DFT results

When K$_{3}$NbO$_{2}$S$_{2}$ (Fmm2, orthorhombic) is calculated with HSE06, the calculated bandgap is 4.22 eV. We ran HSE06 on a (100) slab of niobium iridium silicide (Nb$_{2}$IrSi$_{2}$) (P4/mbm, tetragonal) (slab thickness = 6.1 Å) and found that its calculated bandgap is 0.00 eV.